| crystal | case | method | remark | ΔEr averaged over coverage from 0 to this value [eV] |
|---|---|---|---|---|
| O/H-Ge(111) (one H atop every surface Ge, 2.4 O per nm²) | reaction O(g) → O(surface), simulation cell with a 1.25 nm² cross-section parallel to the surface | r²SCAN+rVV10 | this method missed its lab check on metals | -5.41 |